{"formula": "amorphous Si3N4 with 4.3 NH2 and 4.3 NH per nm²", "case": "reaction N-H* + SiH3(NiPr2) → N-SiH3* + HNiPr2 (first ligand exchange), 1.16 nm² cell", "xc": "HSE06-D3(BJ)//r2SCAN+rVV10", "remark": "not checked against measurements; one patch of a glass that a learned potential made", "ΔE_ads of the pre-reaction complex (negative when bound) [eV]": -0.83}
{"formula": "the third transition state in the aqueous cleavage of the Si-Ge bond of SiH2(GeH3)-GeH3 (a cluster model of SiGe) by HF", "case": "4 further explicit waters, etchant at 1 mol/L, associative path; at this point: H transfer", "xc": "ωB97M-V/SMD//B3LYP-D4", "Wiberg bond index of the Si–Ge bond to the leaving group": 0.05, "central Si atomic charge (IAO) [e]": 0.89, "leaving Ge atom charge (IAO) [e]": -0.13}
{"formula": "gaseous V(OOH)Cl3", "xc": "ωB97X-D3(BJ)", "dipole moment μ [D]": 2.84}
{"formula": "molybdenite (MoS2)", "sg": "P63/mmc, no. 194", "case": "defect pair of a nitrogen-for-sulfur substitution and a sulfur vacancy, 2H polytype, at the measured lattice, charge 0, Cs but nearly C3v symmetry", "xc": "RPBE", "mean N–Mo distance (defect N to 3 Mo neighbours) [Å]": 1.942}
{"formula": "bare (100)-oriented germanium surface with asymmetric dimers in a primitive (2×2) pattern", "case": "C atom (bonded to H, 2 C and Ru; C-C 1.42 to 1.44 Å, C-Ru 2.20 Å; one of 4 alike) of intact adsorbed Ru(EtCp)2, coverage 0.78 per nm²", "xc": "r2SCAN ΔSCF on r2SCAN+rVV10 geometries", "remark": "not checked against measurements; partly dissociated, with a bond stretched by over 18%", "core-level C 1s binding-energy shift (relative to C bonded to H, 2 C and Ru in gaseous Ru(EtCp)2, a mean over 4 such atoms) [eV]": 0.10, "initial-state part of the C 1s shift (relative to C bonded to H, 2 C and Ru in gaseous Ru(EtCp)2, a mean over 4 such atoms) [eV]": 1.85, "final-state (screening) part of the C 1s shift (relative to C bonded to H, 2 C and Ru in gaseous Ru(EtCp)2, a mean over 4 such atoms) [eV]": -1.75}
{"formula": "a-GaZnO (Ga:Zn = 1:2)", "case": "metal atom (of those within 4 Å) whose 1s level changes most at an O vacancy (charge +2)", "xc": "HSE06 ΔSCF on r2SCAN geometries", "remark": "not checked against measurements; a learned potential made the glass; some sites include a lasting rearrangement of the glass", "Ga 2p binding energy shift scatter (1σ, 6 sites where the selected atom is Ga) [eV]": 0.52}
{"formula": "outward diffusion of Si at the stepped Mo(321) surface", "case": "1.8 Si atoms/nm², from its most stable site 2.15 to 4.3 Å deep to that on the surface", "xc": "r2SCAN+rVV10 on rescaled rev-vdW-DF2 geometries", "remark": "not checked against measurements; metastable, as a structure with a displaced host atom lies over 1 eV lower; a whole plane shifted sideways, so it may depend on the slab's size; a lower route may have been missed; the saddle leads to a state with a displaced host atom; not the effective barrier, as the route passes a lower minimum that would trap the atom", "ETS − EIS without zero-point energy [eV]": 0.08}
{"formula": "all-amorphous ZrO2-on-Al2O3 stack", "case": "Zr atom (bonded to 6 O at 2.04 to 2.31 Å; 3.6 Å from the defect's centre; 3.6 Å into the amorphous ZrO2 from the interface) at an O vacancy (charge +2; 4.2 Å into the amorphous ZrO2 from the interface) in a stack", "xc": "HSE06 ΔSCF", "remark": "atoms' shifts narrowly missed their lab check; one small model of the interface; includes a wider rearrangement of the stack; atoms move off their sites", "Zr 3d CLS vs. the same atom with the defect absent [eV]": 0.36}